Calculations on fergusonite lutetium niobate with revPBE0 yield a computed widest band gap in the vicinity of the Fermi level of 6.020 eV and a computed energy gap between occupied and unoccupied states of 6.020 eV.
With HSE06, we obtain for a zinc dopant on a copper site in Ti₂CoCu (Fm-3m, no. 225) (1/8 substitution) a substitutional energy of -0.04 eV.
Calculations on PdAu3Sn6 (P21/c) with HSE06 yield a computed band gap of 0.00 eV.
Calculations on a (100)-oriented surface of AuAsTe (C2/m, no. 12) (film 5.9 angstroms in thickness) with r2SCAN+rVV10 yield a work function of 4.44 eV.
With HSE06, we obtain for MgHgTe₂ (P3m1, no. 156) a cell volume per atom of 34.6 A^3/atom.
With r2SCAN, we obtain for a cadmium dopant on a zinc site (site 2 of 3) in Sr₂AuZn₄Sn₃ (C222, no. 21) (1/12 substitution) a density of states within about 0.4 eV of the Fermi energy of 0.310 states/eV per atom.
With r2SCAN, we obtain for a thin film exposing the (110) face of ytterbium disilicate (around 11 angstroms thick, outermost oxygen swapped out for sulfur) (remark: 4f levels left out) a CBM depth below vacuum of 2.70 eV.
With HSEsol+SOC, we obtain for a (100)-oriented surface of anti-K2NiF4-type K₄OBr₂ (film 12.8 angstroms in thickness) a CBM depth below vacuum of 1.36 eV.
With WC, we obtain for a (100)-oriented surface of CoMnS₃ (P2₁/m, no. 11) (film 11.3 angstroms in thickness) (remark: doubtful: it includes the strain energy of another functional's geometry) a γ_surf of 0.86 J m⁻².
Calculations on a (10-10)-oriented surface of Sr₂Au₃Ga₆ (P-62m, no. 189) (film 13.6 angstroms in thickness) with AM05 yield a work function of 3.01 eV.
With optB88-vdW, we obtain for Sn₅Ge₇ (P-4m2, no. 115) a density of states within about 0.4 eV of the Fermi energy of 0.119 states/eV per atom.
Calculations on Ti3Se4STe (Cm) with r2SCAN+D3(BJ) yield a mean nearest-neighbour (NN) distance of sulfur for a coordination number of 3 of 2.407 Å and a mean nearest-neighbour (NN) distance of selenium for a coordination number of 3 of 2.549 Å.
With HSE06, we obtain for a (100)-oriented surface of BaSr₂CaSb₂O (I4mm, no. 107) (film 9.9 angstroms in thickness) a computed min. direct gap of 0.784 eV.
Calculations on an erbium dopant on a tin site in chalcopyrite cadmium tin phosphide (1/8 substitution) with HSE06 yield a computed energy gap between occupied and unoccupied states of 0.000 eV.
With optB88-vdW, we obtain for a gallium dopant on a silicon site in Co₃Si (P6₃/mmc, no. 194) (1/6 substitution) a density of states within about 0.4 eV of the Fermi energy of 1.420 states/eV per atom, a spin polarisation near the Fermi level of -45.84 %, a net μ_spin per cell of 17.59 μB and a largest atomic spin magnetic moment of 1.031 μB.
Calculations on a tungsten dopant on a bismuth site in BaBi₂O₆ (Fddd, no. 70) (1/8 substitution) with HSE06 (remark: doubtful: it includes the strain energy of another functional's geometry) yield a substitutional energy of -5.07 eV.
Calculations on the (110) surface of MgYCu2 (Fm-3m) (9.3 Å film) with HSE06 yield a computed band gap of 0.00 eV.
Calculations on the (100) surface of Pt6Ni5Al (C2/m) (6.5 Å film) with HSE12 yield a computed band gap of 0.00 eV.
Calculations on Ca₄PdAu₂Ag (R-3m, no. 166) with PBEsol yield a bulk modulus B of 54 GPa.
Calculations on a thin film exposing the (001) face of MgHf₄N₅ (t_film ≈ 9 Å, surface ∥ parent {100}_cubic, outermost Mg → Zn) with PBEsol yield a mean nearest-neighbour (NN) spacing of 2.152 Å, a thickness between the outermost atoms of 6.800 Å and a distance from a substituted site to the nearest host atom in the film of 2.210 Å.
Calculations on Pb substituting for In in Au3In3Sb (R-3) (1 in 12) with vdW-DF-C09 yield a density of states within about 0.4 eV of the Fermi energy of 0.365 states/eV per atom.
With PBEsol, we obtain for a silicon dopant on a gallium site in Heusler FeCo₂Ga (1/8 substitution) an a-axis lattice constant of 5.627 Å, a ⟨d_NN⟩ (dopant site, 8-fold coordination) of 2.386 Å and a volume change per atom of -0.511 %.
Calculations on V substituting for Sn in ZnSnSb2 (I-42d) (1 in 8) with MACE-MPA-0 (machine-learned potential) yield a substitutional energy of 1.55 eV.
With PBEsol, we obtain for a (100)-oriented surface of SrMn₂C₂ (I4/mmm, no. 139) (film 7.1 angstroms in thickness) a net magnetization of 0.37 Bohr magnetons per atom.
Calculations on the (001) surface of ZrNiSi (P4/nmm) (6.3 Å film) with r2SCAN yield a computed band gap of 0.00 eV.
With PBEsol, we obtain for a (001)-oriented surface of HfNb₂Sb (Cmcm, no. 63) (film 5.3 angstroms in thickness) a computed band gap of 0.00 eV.
With r2SCAN+SOC, we obtain for a (101)-oriented surface of BaAlGeF (P4/nmm, no. 129) (film 7.7 angstroms in thickness) (remark: doubtful: it includes the strain energy of another functional's geometry) a γ_surf of 0.71 J m⁻².
Calculations on BaAu11Zn (P-1) with r2SCAN yield an a-axis lattice constant of 5.542 Å, a cell parameter along the b axis of 7.164 Å and a lattice parameter c of 7.247 Å.
Calculations on a (101)-oriented surface of Ta₅WRu₄ (P4/mmm, no. 123) (film 9.4 angstroms in thickness) with PBEsol yield a γ_surf of 3.12 J m⁻².
With r2SCAN+SOC, we obtain for a (010)-oriented surface of TaNbMoP₃ (Amm2, no. 38) (film 9.8 angstroms in thickness) (remark: doubtful: the cells may differ in a second way, such as a distortion that only some of them made, so their differences needn't come from the stated change) a work function of 4.27 eV.
Calculations on Ba3NiO4 (R-3c) with BLYP yield a largest atomic spin magnetic moment of 1.253 μB.
With r2SCAN, we obtain for a neutral Pt interstitial in SrPt2O6 (P-31m) (27-atom cell) a largest displacement of a host atom of 0.346 Å.